r2SCAN meta-GGA predicts that AlRhY (Pnma) has a mean Bader charge (Y) of 1.62 e, a mean Bader charge (Rh) of -2.81 e and a mean Bader charge (Al) of 1.18 e.

r2SCAN meta-GGA predicts that NaAc2TaO6 (P21/c) has a hole mass (along b) of 3.4 m_e, a hole mass (at 3° from c) of 3.5 m_e and a hole mass (at 3° from the normal to the bc plane) of 11 m_e.